According to r2SCAN+rVV10, against HSE06's band edges, a H interstitial defect (H(i)) in ordered In0.5Al0.5Te (No. 186) (remark: relaxed again to a c axis 7% shorter than its try's) has a donor energy level below the bottom of the conduction band of 1.00 eV, an acceptor charge transition level referenced to the VBM of 0.27 eV, an ionization energy of the deepest defect level, measured from the nearer band edge of 0.27 eV and a formation energy of H_i⁺ at the VBM of 1.04 eV.
At the r2SCAN+rVV10, against HSE06's band edges level, a H interstitial defect (H(i)) in CuHgBeGaTe4 (No. 82) shows a donor energy level below the bottom of the conduction band of 0.76 eV, an acceptor charge transition level referenced to the VBM of 0.40 eV, an ionization energy of the deepest defect level, measured from the nearer band edge of 0.40 eV and a formation energy of H_i⁺ at the VBM of 1.51 eV.